Simulation summary

According to r²SCAN+rVV10, the reaction H2 → H* + H* (dissociative adsorption) on clean Co(0001) (0.84 nm² cell) (remark: not checked against measurements) has an E_ads before reaction (negative = bound) of -0.33 eV and an energy change on going from the separated reactants to the product of -1.28 eV.
At the HSE06-D3(BJ)//r²SCAN+rVV10 with a CCSD(T) cluster correction level, the etch step (*Si)(*SiH)2Si(OH) + H2O(g) → (*SiH)2Si(OH)2 + *SiH (H2O breaking the Si-Si back bond) on Si(110), with one H on each top Si atom (1.25 nm² cell) (remark: not checked against measurements) shows an adsorption energy E_ads before reaction (negative = exothermic) of -0.33 eV and an E_rxn (product minus isolated reactants) of -0.46 eV.
According to RPBE//r²SCAN+rVV10, the reaction O-H* + SiMe3(NC4H8) → O-SiMe2(NC4H8)* + CH4 (first ligand exchange) on α-cristobalite SiO2(101) with 4.9 single silanols per nm² (1.63 nm² cell) (remark: not checked against measurements) has an E_ads before reaction (negative = bound) of 0.02 eV, an energy of the separated products relative to the separated reactants of -0.99 eV, an energy change from the separated reactants to the separated products, at the energetically preferred site found of -1.20 eV, an energy of the adsorbed products relative to the separated reactants, before desorption of -0.87 eV and a desorption energy of the gaseous product of -0.11 eV.
According to HSE06-D3(BJ)//r²SCAN+rVV10, the etch step *HfCl + HCl(g) → *HfCl-Cl + H (on 1 O) (HCl splitting its H-Cl bond; once the site has reacted with 1 HCl) on clean m-HfO2(001) (1.06 nm² cell) (remark: not checked against measurements; the surface is metastable, as it has a lower form) has an E_ads before reaction (negative = bound) of -0.31 eV and an energy change from the separated reactants to the product of -1.13 eV.
According to HSE06-D3(BJ)//r²SCAN+rVV10, the reaction Zn(C2H5)2(g) → ZnC2H5* + C2H5* (dissociative adsorption) at the two atoms of one dimer (bare As and bare As) on clean GaAs(001)-c(4×4)β (the dimer is the middle one of its block, 1.28 nm² cell) (remark: not checked against measurements) has an E_ads before reaction (negative = bound) of -0.77 eV.
According to r²SCAN+rVV10, the etch step (*Ge)2(*SiH)GeH + HCl(g) → (*Ge)(*SiH)GeHCl + *GeH (HCl breaking the Ge-Ge back bond) on Si0.5Ge0.5(100)-(2×1), with one H on each dimer atom (1.22 nm² cell) (remark: not checked against measurements; one random arrangement of the alloy) has an E_ads before reaction (negative = bound) of -0.20 eV and an energy change from the separated reactants to the product of 0.09 eV.
According to ωB97M-V//r²SCAN+rVV10 with a CCSD(T) cluster correction, the etch step (*N)2(*NH)SiF + HCOOH(g) → (*N)2SiF(OCHO)···*NH2 (HCOOH adding across the Si-N back bond (to *NH)) on β-Si3N4(0001) with 6.0 × 10^14 cm⁻² NH2 and 6.0 × 10^14 cm⁻² NH (1.50 nm² cell) (remark: not checked against measurements) has an E_ads before reaction (negative = bound) of -0.61 eV and an energy change from the separated reactants to the product of 0.54 eV.
According to rev-vdW-DF2//r²SCAN+rVV10, the etch step (*Ge)2(*GeH)GeH + H2O(g) → (*Ge)2(*GeH)Ge(OH) + H2(g) (H2O replacing H) on H-terminated Ge(100)-(2×1) (one H per dimer atom) (1.28 nm² cell) (remark: not checked against measurements) has an adsorption energy E_ads before reaction (negative = exothermic) of -0.24 eV, a ΔE_rxn with reactants and products at infinite separation of -0.04 eV, a reaction energy before product desorption (relative to isolated reactants) of -0.11 eV and a desorption energy of the gas-phase product of 0.07 eV.
According to HSE06-D3(BJ)//r²SCAN+rVV10, the etch step HF(g) → F (on 1 Ga) + H (on 1 O) (HF splitting its H-F bond, starting over Ga and O) on a-InGaZnO4 with 6.9 OH/nm² (1.16 nm² cell) (remark: not checked against measurements; one patch of a glass that a learned potential made; the surface is metastable, as it has a lower form) has an E_ads before reaction (negative = bound) of -0.78 eV and an energy change from the separated reactants to the product of -0.78 eV.
At the r²SCAN+rVV10 level, the reaction O-H* + HfCl4 → O-HfCl3* + HCl (first ligand exchange) on 4H-SiC(0001), with one OH on each top Si atom (0.98 nm² cell) (remark: not checked against measurements; on the hexagonally stacked one of this polytype's two terraces) shows an E_ads before reaction (negative = bound) of -1.13 eV, an energy of the separated products relative to the separated reactants of -1.04 eV, an energy of the adsorbed products relative to the separated reactants, before desorption of -1.43 eV and a desorption energy of the gaseous product of 0.39 eV.
According to rev-vdW-DF2//r²SCAN+rVV10, the etch step *NH + HBr(g) → Br (on 1 Ga) + *NH-H (HBr splitting its H-Br bond; once the site has reacted with 1 HBr) on uncovered GaN (10-10) crystal face (0.99 nm² cell) (remark: not checked against measurements) has an adsorption energy E_ads before reaction (negative = exothermic) of -0.47 eV and an E_rxn (product minus isolated reactants) of -1.55 eV.
According to HSE06-D3(BJ)//r²SCAN+rVV10, the etch step *Al + *OH + HCl(g) → *Al-Cl + H2O(g) (HCl turning OH into H2O; once the site has reacted with 1 HCl) on clean α-Al2O3(0001) (1.37 nm² cell) (remark: not checked against measurements) has an E_ads before reaction (negative = bound) of -0.94 eV, a ΔE (separated reactants → separated products) of 0.59 eV, a ΔE from separated reactants to adsorbed products, prior to desorption of -0.88 eV and a product desorption energy of 1.47 eV.
According to rev-vdW-DF2//r²SCAN+rVV10, the etch step HF(g) → F (on 1 Pt) + H (on 1 O) (HF splitting its H-F bond, starting over Pt and O) on Pt(111), with a quarter layer of O in fcc hollows (2×2) (1.07 nm² cell) (remark: not checked against measurements; its electronic state is in doubt) has an E_ads before reaction (negative = bound) of -0.22 eV and an energy change from the separated reactants to the product of -0.06 eV.